{"compound": "Si39C41", "space_group": "P1", "method": "DFT (r2SCAN)", "Young's modulus [GPa]": 473}
{"compound": "WIr2", "space_group": "Cmcm", "method": "DFT (r2SCAN)", "Young's modulus [GPa]": 521}